Calculated properties

carborundum (F-43m, cubic), Al_i at the Si core of the Lomer edge dislocation, Burgers vector 1/2⟨110⟩, line along ⟨110⟩, glide plane (001), core structure: 5/7 ring, one defect per 12.3 Å of line by dielectric-dependent r2SCAN hybrid on r2SCAN geometries (remark: the same calculation in r2SCAN missed its lab check in Si; the crystal between the cell's cores is strongly sheared) → segregation energy from the bulk (charge state +3) to the dislocation core (charge state +1), Fermi level at mid-gap, sign chosen so that positive means attraction 3.27 eV